crystal  case  method  remark  result
wurtzite Al0.75Sc0.25N with Ga on 16.7% of the cation sites  (0001) film at -3% biaxial strain, one quasi-random Al28Sc12Ga8N48 cell, single domain  PBEsol  not checked against measurements  stiffness matrix element C11 336 GPa; stiffness matrix element C12 168 GPa; stiffness matrix element C13 132 GPa; stiffness matrix element C33 317 GPa; stiffness matrix element C44 73 GPa
Zn-doped wurtzite Al0.75Sc0.25N with 6.25% cation substitution and compensating N vacancies on 2.08% of N sites  fully relaxed, single Al33Sc12Zn3N47 SQS, single domain  r²SCAN+rVV10  not checked against measurements  stiffness matrix element C11 304 GPa; stiffness matrix element C12 140 GPa; stiffness matrix element C13 121 GPa; stiffness matrix element C33 239 GPa; stiffness matrix element C44 92 GPa
wurtzite-type GaN with boron substituted on 16.7% of the cation sites  (0001) film, -3% biaxial strain, one Ga40B8N48 SQS, single-domain  r2SCAN  not checked against measurements  stiffness matrix element C11 468 GPa; stiffness matrix element C12 190 GPa; stiffness matrix element C13 112 GPa; stiffness matrix element C33 459 GPa; stiffness matrix element C44 104 GPa
polar orthorhombic (Pca21) ZrO2 with Ga on 3.12% of the cation sites and F on 1.56% of the anion sites  at zero stress, single quasirandom Zr31GaO63F supercell without domain walls, tensor axes: 1 long axis, 3 along P (P = 0 in fluorite)  LDA  not checked against measurements  stiffness matrix element C11 383 GPa; stiffness matrix element C22 386 GPa; stiffness matrix element C33 377 GPa; stiffness matrix element C23 131 GPa; stiffness matrix element C13 122 GPa; stiffness matrix element C12 155 GPa